DFT results

Formula  Space group  System  Functional  Remark  Result
tantalum cobalt copper arsenide TaCo$_{3}$CuAs$_{4}$  No. 160  -  r²SCAN+rVV10  -  magnetization M 0.00 Bohr magnetons per atom
scandium zirconium nitride Sc$_{3}$ZrN  No. 11  -  r²SCAN  -  density 4.14 g/cc; energy above the lowest-energy combination of other phases 97 meV/atom; crystal binding energy relative to isolated atoms 5.30 eV atom⁻¹; N(E$_{F}$) 0.80 per eV per atom
RbK2I2  P4/nmm  (112)-oriented surface  r²SCAN+rVV10  -  specific surface energy 0.16 J/m2
magnesium nickel manganese oxide Mg$_{4}$Ni$_{3}$Mn$_{5}$O$_{16}$  No. 10  -  r²SCAN+U  -  density 4.58 g/cc; energy above the lowest-energy combination of other phases 35 meV/atom
copper molybdenum telluride Cu$_{2}$MoTe$_{4}$  No. 156  spin-unpolarized  r²SCAN+rVV10  -  formation energy from the elements -0.13 eV atom⁻¹
L10 MnGa  P4/mmm  (110) surface  r²SCAN  -  work function 4.44 eV
Sc2Au3P4  P4/mmm  -  r²SCAN+rVV10  -  atomic volume 19.1 Å³ per atom
SbSiSe$_{4}$  No. 12  spin-unpolarized  r²SCAN+rVV10  -  formation energy from the elements -0.27 eV atom⁻¹
Cs$_{3}$MgInSn$_{3}$ intermetallic  No. 19  -  r²SCAN  -  atomic volume 46.6 Å³ per atom
Ti4Al2N  P-3m1  -  SCAN  the magnetic order is undecided  magnetization M 0.05 Bohr magnetons per atom
FeCoPt$_{2}$ intermetallic  No. 123  -  r²SCAN with spin-orbit coupling, self-consistent  -  self-consistent r2SCAN magnetocrystalline anisotropy constant K 9.77 MJ/m³; self-consistent r2SCAN magnetic anisotropy energy per magnetic atom 1.664 meV
Cr2SiO4  Fddd  -  r²SCAN  -  altermagnetic (AM) stabilisation energy ΔE = min(E$_{non}$-AM) − min(E$_{AM}$) -7.0 meV per magnetic atom